DFT results

We ran ωB97M-V/C-PCM//B3LYP-D4 on SiF(SiH3)3 + H2O → SiF(OH)(SiH3)2 + SiH4 (in water) (1 M undissociated species in pure water, implicit solvent only) (remark: checked against only a few measurements) and found that its Gibbs energy of reaction at 25 °C is -106.1 kJ/mol.
We ran LC-ωPBE-D3(BJ)/SMD//B3LYP-D4 on the H3PO4 + Si(OH)3(NHSiF3) reaction leading to SiF3(NH2) + Si(OH)3(OP(O)(OH)2) in an aqueous medium (1 M undissociated species in pure water, implicit solvent only) (remark: checked against only a few measurements) and found that its Gibbs energy of reaction at 25 °C is -36.6 kJ/mol.
We ran DLPNO-CCSD(T)/CBS//B3LYP-D4 plus ωB97M-V/SMD solvation on the aqueous reaction HCl + Ti(OH)3(OSi(OH)3) → Si(OH)4 + TiCl(OH)3 (undissociated molecules at 1 mol/L in pure water, no explicit solvent) (remark: checked against only a few measurements) and found that its Gibbs energy of reaction at 25 °C is -31.6 kJ/mol.
When CH3C(O)OOH + Si2H6 → CH3COOH + SiH2(OH)(SiH3) (in water) (1 M undissociated species in pure water, implicit solvent only) is calculated with ωB97M-V/C-PCM//B3LYP-D4 (remark: checked against only a few measurements), the Gibbs energy of reaction at 25 °C is -405.1 kJ/mol.